Simulation summary

| Formula | Functional | W$_{sep}$ [J/m^2] | Shortest distance across the interface [angstrom] | Interface dipole potential [eV] |
|---|---|---|---|---|
| I4/mmm La2O2Te(101) on Cmc21 Ag2GeS3(100) | r2SCAN+rVV10 | 0.83 | 2.29 | -2.44 |
| film of rhombohedral B(01$\bar{1}$2) on scheelite HfGeO$_4$(001) | r2SCAN+rVV10 | 3.54 | 1.44 | 0.89 |